Calculated properties

added helium atom in amorphous Ti35Si22N43, mean value for the set of cells | r²SCAN on a learned potential's geometries (remark: a learned potential made the glass) | average site-to-site jump length along the minimum-barrier percolating pathway: 2.1 Å